Calculated properties

a-Al2O3 surface, F surface density 7.2 nm⁻², top Al atom (originally bonded to 2 O and 2 F) carrying 3 HCOO (the surface has 3 F fewer), surface area of 1.11 nm² per cell by r2SCAN+rVV10 (remark: one patch of a glass that a learned potential made; the surface is metastable, as it has a lower form) => atomic charge of Al from Bader analysis 2.62 e, sum of the Bader charges of the ligands -2.64 e, outward relaxation of the Al atom 0.55 Å, shortest Al–surface bond length 1.83 Å, residual coordination number of the Al atom to the surface 2
AlLu2Si2 [Immm, #71], r2SCAN-optimized geometry with lattice parameters a < b < c by PBEsol + Boltzmann transport with a constant relaxation time (remark: the same calculation in r2SCAN missed its lab check on Hall coefficients for a constant mean free path; so anisotropic that a polycrystal's value can lie far from the mean) => normal Hall coefficient at 295 K (low field along a, negative for n-type conduction) 4.01 ×10⁻¹⁰ m³/C, 295 K ordinary Hall coeff. (low field, B along b, − for electrons, + for holes) 6.18 ×10⁻¹⁰ m³/C, normal Hall coefficient at 295 K in a weak magnetic field parallel to c (negative for n-type conduction) 2.38 ×10⁻¹⁰ m³/C, low-field ordinary Hall constant at 295 K, averaged over field directions (positive if hole-like) 4.19 ×10⁻¹⁰ m³/C
SiO2 (amorphous, ordinary density, from bond switching), one H2 molecule, lowest-energy solute site in one amorphous cell, centred 3.06 Å from the nearest atom of the solute-free host, minimum solute–host separation r(H–O) = 2.77 Å by r2SCAN+rVV10 (remark: not checked against measurements; the glass is a bond-switching model) => energy of solution from the gas phase (negative if energetically favourable) -0.13 eV, zero-point energy correction to the solution energy 0.05 eV
OH/H-terminated Si(100)-(2×1) (one of each per dimer, all OH on the same side of the dimer row), intact adsorbed iPrOH, coverage 0.85 × 10¹⁴ cm⁻² by r2SCAN on r2SCAN+rVV10 geometries => vacuum level with the adsorbate relative to that of the adsorbate-free surface 0.06 eV
hexagonal gallium mononitride, As(N), neutral defects at 1e20 cm⁻³ by HSE06 (partly with r2SCAN force constants) + T-matrix and Boltzmann transport (remark: the same calculation in r2SCAN missed its lab check) => ⟨τph-def⁻¹⟩ at 1 THz 0.073 ns⁻¹, ⟨τph-def⁻¹⟩ at 1.5 THz 0.47 ns⁻¹, ⟨τph-def⁻¹⟩ at 2 THz 2.1 ns⁻¹, ⟨τph-def⁻¹⟩ at 3 THz 54 ns⁻¹, ⟨τph-def⁻¹⟩ at 4 THz 87 ns⁻¹, ⟨τph-def⁻¹⟩ at 6 THz 57 ns⁻¹
gas-phase reaction in which H2O adds oxidatively to the acetylacetonato complex Rh(acac)(CO) to produce RhH(acac)(OH)(CO), acac: acetylacetonate by transition-state theory with Eckart tunneling on PBE0-D3(BJ)//ωB97X-D3(BJ) (remark: the same calculation in ωB97M-V missed its lab check on rates; may be far slower at low pressure) => log10 of the bimolecular rate constant in cm³/(molecule·s) at 100 °C (high-pressure limit) -15.5, log10 of the bimolecular rate constant in cm³/(molecule·s) at 200 °C (high-pressure limit) -15.1, log10 of the bimolecular rate constant in cm³/(molecule·s) at 300 °C (high-pressure limit) -14.8, log10 of the bimolecular rate constant in cm³/(molecule·s) at 400 °C (high-pressure limit) -14.6
Si-N bond breaking by HF(aq) in SiCN modeled as a Si(CH3)(NH2)2-NHSiH3 cluster, with 3 extra explicit water molecules and 1 M etchant, via an associative route by r2SCAN-D4/SMD//B3LYP-D4 (remark: this method missed its lab check; probably overstates the barrier, as another protonated group would leave first; ωB97M-V's Si-N barriers are far below those from measured etch rates) => effective activation Gibbs energy at 25 °C (maximum rise above the lowest preceding minimum, reactants and off-path minima included) 67.3 kJ/mol, base-10 logarithm of the per-bond Eyring rate in s⁻¹ at 25 °C and an etchant concentration of 1 mol L⁻¹ 1.0
(01-12) facet of InF3, reaction In(OCH3)2* + F* + CH3OH(g) → In(OCH3)3* + HF(g) at a top In atom (originally bonded to 6 F), surface area of 1.17 nm² per cell by HSE06-D3(BJ)//r2SCAN+rVV10 (remark: not checked against measurements) => reaction energy of the ligand's uptake 0.29 eV
single gas-phase pair of neutral Ca and Ba atoms, spin treatment: unrestricted, state: lowest found by scalar-relativistic r2SCAN => ⟨S²⟩ value at R = 0.7 Å 2.01, ⟨S²⟩ value at R = 0.8 Å 2.00, ⟨S²⟩ value at R = 0.9 Å 2.00, ⟨S²⟩ value at R = 1 Å 6.01, ⟨S²⟩ value at R = 1.1 Å 6.02, ⟨S²⟩ value at R = 1.2 Å 6.05
interstitial Cu in amorphous MgSiO3, ensemble mean over amorphous models, lowest-energy site in each by PBEsol on r2SCAN geometries (remark: not checked against measurements; a learned potential made the glass) => (+/-) CTL above the VBM 3.06 eV
clean Mo(110) surface, reaction H2 → H* + H*, A = 1.12 nm² per cell by RPBE//r2SCAN+rVV10 (remark: r2SCAN+rVV10 missed its lab check on barriers) => Ea from the adsorbed state 0.07 eV, TS energy relative to separated reactants -0.14 eV
InAl7N8 [Cm], interstitial Cr, an ordered alloy, with the pure elements as reservoirs by rev-vdW-DF2 with HSE06 band edges (remark: a lower state may be missing; an unsure finite-size correction; not checked against measurements) => formation energy with the Fermi level at midgap 4.95 eV, lowest-formation-energy charge state at midgap 2 e
non-crystalline Si3N4 with 4.3 surface NH2 and 4.3 surface NH per square nanometer, Mo(CO)6 adsorbed on a full inhibitor layer of benzenethiol (bound by PhSH + NH2* → C6H5S* + NH3; 3.4 per nm²), 10 Pa gas pressure, 1.16 nm² cell by transition-state theory on rev-vdW-DF2//r2SCAN+rVV10 (remark: not checked against measurements; one patch of a glass that a learned potential made; the slab has a lower form; with estimated vibrations) => log10 of the fractional coverage of physisorbed or chemisorbed intact molecules in equilibrium with the gas at 250 °C, not counting reactions -9.8
Ta [Im-3m], in compression along [100], other stresses relaxed by DFT (r2SCAN) => minimum phonon frequency over q-points commensurate with a small supercell at a compressive strain of 5% (excluding acoustic modes at Γ, imaginary given as negative) 1.74 THz
substitutional N on the O site in amorphous In-Ga-O (In:Ga = 1:1), first shell of the O site before the defect is introduced: Ga at 1.83 Å, In at 2.11 and 2.16 Å by hybrid DFT (HSE06) (remark: a learned potential made the glass; not checked against measurements, and a related check on crystals missed; the RPA puts such levels lower in energy; one site in one model) => (+/-) CTL below the CBM 0.79 eV
Si-doped polar orthorhombic (Pca2_1) ZrO2 with Si on 3.12% of the cation sites and uncompensated vacancies on 1.56% of the O sites, cell and ions relaxed to zero stress, single Zr31SiO63 SQS cell, single-domain state, 1 along the long axis, 3 along P measured from the fluorite phase by r2SCAN+rVV10 (remark: not checked against measurements) => elastic stiffness coefficient c44 (Voigt notation) 79 GPa, elastic stiffness coefficient c55 (Voigt notation) 80 GPa, elastic stiffness coefficient c66 (Voigt notation) 109 GPa
gaseous CoCl(CO), name: carbonylchlorocobalt by ωB97X-D3(BJ) => Hirshfeld charge on Co 0.31 e, Hirshfeld charge on Cl -0.34 e, charge on the carbonyl ligand from Hirshfeld population analysis 0.03 e, Co Hirshfeld spin population 2.06, Cl Hirshfeld spin population 0.02, carbonyl ligand Hirshfeld spin population -0.07
aniline adsorbed on bare MgO(100), adsorbed without dissociation, 0.71/nm² by r2SCAN+rVV10 => distortion energy of the surface on adsorption 0.07 eV, adsorbate preparation energy 0.02 eV, adsorbate-slab interaction energy, excluding deformation energies -1.04 eV, non-local van der Waals contribution to the adsorption energy -0.39 eV
single gas-phase pair of neutral Be and Ar atoms, classical trajectories on the repulsive branch of the lowest potential curve found, at the stated c.m. energy by scalar-relativistic LDA (remark: not checked against measurements) => MTCS at 100 eV 1.94 Å², MTCS at 300 eV 0.884 Å², MTCS at 1000 eV 0.338 Å², MTCS at 3000 eV 0.117 Å²
clean (001) face of TiSi2 in the C54 structure, C atom (bonded to 3 H and C) of intact adsorbed EtSH, coverage 0.64 × 10¹⁴ cm⁻² by r2SCAN on r2SCAN+rVV10 geometries (remark: the thin slab distorts; the surface is metastable, as it has a lower form; the hole is probably overscreened in this small cell; a charge-transfer final state, so the main line may lie higher) => Bader charge on C in the core-hole state, including the charge of the hole -1.14 e, core-hole-induced increase in the adsorbate's Bader electron count (overestimates CT) 0.55
sixth transition state in the aqueous cleavage of the Si-N bond of Si(NH2)2F-NHSiH3 (a cluster model of silicon nitride) by H3PO4 with H3O⁺, 3 further explicit waters, etchant at 1 mol/L, its parts already together, associative path; at this point: Si-N breaks by ωB97M-V/SMD//B3LYP-D4 => Wiberg bond index (WBI) for the Si-N bond to the departing group 0.04, IAO net charge q(Si) of the central atom 1.90 e, IAO charge on the leaving N -1.02 e
aqueous-phase Ge–Ge cleavage reaction of Ge(GeH3)(OH)2-GeH3 (a cluster model for Ge) with H3PO4, with 3 extra explicit water molecules and 1 M etchant, via an associative route by LC-ωPBE-D3(BJ)/SMD//B3LYP-D4 (remark: this method missed its lab check; in ωB97M-V/SMD it lies below a neighboring minimum, so is no barrier from that side) => free energy at 25 °C of the third activated complex (2 hydrogen transfers) with the separated reactants taken as zero 123.7 kJ/mol
RuO(OH) adsorbed on Ru/Si-terminated CsCl-type RuSi(110) by RPBE//rev-vdW-DF2 (remark: the same calculation in rev-vdW-DF2 missed its lab check) => formation energy referenced to solid Ru and gas-phase H2O and H2 1.70 eV
gaseous GaCl(NMe2)2, name: chlorobis(dimethylamido)gallium by r2SCAN-D4//ωB97X-D3(BJ) (remark: this method's mean absolute error is over its lab check's limit) => vertical ionisation energy (VIE) 7.45 eV
4H-SiC:Ge (P63mc, 1.56% of C sites, [Ge] = 7.6×10²⁰ cm⁻³), ordered array of neutral impurities on quasi-cubic (k) sites, 4 nearest-neighbor Si, pure host's r2SCAN lattice, local symmetry 3m, spin-orbit coupling neglected by LAK on r2SCAN geometries (remark: not checked against measurements; another form is close in energy, and other methods may prefer it) => doped-to-undoped conduction band velocity ratio at the filling level for one electron per dopant, corrected for supercell band folding 0.97, spectral weight of the unfolded conduction band at the level corresponding to one electron per dopant 93 %, relative Ge weight in conduction-band states at the one-electron-per-dopant filling level 1.9 %, CB weight on replaced host atom (undoped, at EF for n = N_dopant) 0.7 %
an NbOI2-type monolayer of NbOI2, in a form with the cell's two metals shifted opposite ways, on the polar form's lattice by DFT (PBEsol) (remark: not checked against measurements) => energy relative to the polar phase 0.24 meV per 8-atom cell
fourth intermediate in the aqueous cleavage of the Zr-O bond of ZrF3-OZr(OH)3 (a cluster model of ZrO2) by H2O2 (keeping its O-O bond), 3 further explicit waters, etchant at 1 mol/L, a path on which the metal first binds the new group; at this point: with the bond whole and a new group other than water on the metal by ωB97M-V/SMD//B3LYP-D4 => Wiberg bond index (WBI) for the Zr-O bond to the departing group 0.25, IAO net charge q(Zr) of the central atom 1.88 e, IAO charge on the leaving O -0.69 e
W vacancy (V_W) in an unsupported 2H-WS2 monolayer by r2SCAN+rVV10 (remark: depends on the cell's size; not checked against measurements) => E_form (neutral, bcc W reference) 6.78 eV, neutral defect formation energy (W-rich) 6.78 eV, neutral defect formation energy (S-rich) 4.23 eV
interstitial O near the interface of amorphous Al2O3 on amorphous InGa3Zn2O8, 0.9 Å into the amorphous InGa3Zn2O8 from interface 2, bonded to 1 Al + 1 In + 1 O at charge +2, bonded to 1 Ga + 1 In + 1 Zn at charge -2 by DFT (r2SCAN) (remark: one site in one model; shallow levels aren't counted; includes a wider rearrangement of the stack; the defect moves or rebonds away from this site; its depth differs with its charge) => stable charge state at the VBM of amorphous InGa3Zn2O8 0.00 e, stable charge state at the CBM of amorphous InGa3Zn2O8 -2 e
WC [P-6m2], Ni migration by the vacancy mechanism, on W's site, paired with a vacancy of W by DFT (r2SCAN) (remark: this method missed its lab check) => Q at fixed vacancy concentration 2.83 eV
SiMe3(NHSiMe3) adsorbed on bare Si0.5Ge0.5(100), with buckled dimers (p(2×2)), adsorbed without dissociation, 0.82/nm² by r2SCAN+rVV10 (remark: one random arrangement of the alloy) => d_min(N_ads-Si_surf) 2.00 Å, largest-magnitude change in Si-N bond length on adsorption (signed) 0.130 Å, largest-magnitude change in Si-C bond length on adsorption (signed) -0.028 Å, largest-magnitude change in N-H bond length on adsorption (signed) 0.022 Å
gaseous In(dmae), name: (2-dimethylaminoethoxo)indium by ωB97M-V//ωB97X-D3(BJ) (remark: not checked against measurements) => vertical ionisation energy (VIE) 7.82 eV, adiabatic ionisation energy 7.60 eV